Calculated properties

[ωB97X] Bi2O2S3Sr2 (C2/m, no. 12): calculated largest gap near EF = 6.224 eV, calculated energy separation between the highest filled and lowest empty states = 6.224 eV
[MACE-MPA-0 (machine-learned potential)] Al4Co6Ir4NiPt (Fmmm, no. 69): compression modulus = 194 GPa